First-principles data

PET-OMAD-S (machine-learned potential) run on W₂MoC₃ (P-6m2), neutral V_C center (next to 3 Mo and 3 W), 24-site supercell, all Δμ = 0 relative to the elemental phases finished: defect formation energy = 2.15 eV
GGA-PBEsol run on TaMo3N4 (P-6m2), neutral Mo-on-Ta antisite, 32-atom cell, from the pure elements finished: defect formation energy = 1.05 eV
DFT-LDA run on 2H-Ag, neutral V_Ag center, 36-site supercell, all Δμ = 0 relative to the elemental phases (remark: doubtful: it includes the strain energy of another functional's geometry) finished: defect formation energy = 1.18 eV; vs measured: Ag (Fm-3m): vacancy formation energy 1.04 eV (quenched-in resistivity)
DFT-LDA run on MoWS3Se (P3m1), neutral W-on-Mo antisite (next to 6 S), 36-atom cell, from the pure elements (remark: doubtful: it includes the strain energy of another functional's geometry) finished: defect formation energy = 0.17 eV
MACE-MPA-0 (machine-learned potential) run on K₂WCl₆ (Fm-3m), neutral Clᵢ center, 36-site supercell, all Δμ = 0 relative to the elemental phases finished: defect formation energy = 2.13 eV
PET-OMAD-S+D3(BJ) (machine-learned potential) run on SnSi5C6 (P3m1), neutral C vacancy (site 4 of 6), 48-atom cell, from the pure elements finished: defect formation energy = 3.04 eV
GGA-PBEsol run on ordered Hf₀.₈Zr₀.₂N (R-3m), neutral V_N center (site 1 of 3), 30-site supercell, all Δμ = 0 relative to the elemental phases finished: defect formation energy = 3.58 eV
PBE+D3(BJ) run on SrCaCu2O4 (P4/mmm), neutral Ca vacancy, 32-atom cell, from the pure elements (remark: doubtful: it includes the strain energy of another functional's geometry) finished: defect formation energy = 7.67 eV
DFT-LDA run on ScNi₂ (Fd-3m), neutral Nᵢ center, 24-site supercell, μ_Ni at the Ni-rich limit (remark: doubtful: it includes the strain energy of another functional's geometry) finished: defect formation energy = -1.15 eV
GGA-PBE run on In₄P₃N (P-43m), neutral V_N center, 32-site supercell, all Δμ = 0 relative to the elemental phases finished: defect formation energy = 0.91 eV
revTPSS run on ordered Zr₀.₅Ti₀.₅O₂ (I-4m2), neutral V_Zr center, 30-atom supercell at -1% equibiaxial strain parallel to (001), pure elements as reservoirs (remark: doubtful: it includes the strain energy of another functional's geometry) finished: defect formation energy = 16.08 eV
r2SCAN meta-GGA run on In₄PAs₂Sb (P3m1), neutral Sb_As center (site 1 of 2), 32-site supercell, all Δμ = 0 relative to the elemental phases finished: defect formation energy = 0.47 eV
PET-OMat-S (machine-learned potential) run on ordered MoSe₀.₅Te₁.₅ (P-6m2), neutral V_Mo center (site 1 of 3), 36-site supercell, all Δμ = 0 relative to the elemental phases (remark: doubtful: it includes the strain energy of another functional's geometry) finished: defect formation energy = 2.80 eV
GGA-PBE run on WSiC₂ (P6₃mc), neutral V_W center, 32-site supercell, all Δμ = 0 relative to the elemental phases finished: defect formation energy = 2.27 eV
MACE-MPA-0+D3(BJ) (machine-learned potential) run on ordered GaSe₀.₇₅S₀.₂₅ (P3m1), neutral Cuᵢ center, 32-site supercell, all Δμ = 0 relative to the elemental phases finished: defect formation energy = 0.92 eV
r2SCAN meta-GGA run on Sc₂GaAlS₆ (R3), neutral V_Sc center (site 2 of 2), 30-site supercell, all Δμ = 0 relative to the elemental phases (remark: doubtful: it includes the strain energy of another functional's geometry) finished: defect formation energy = 9.05 eV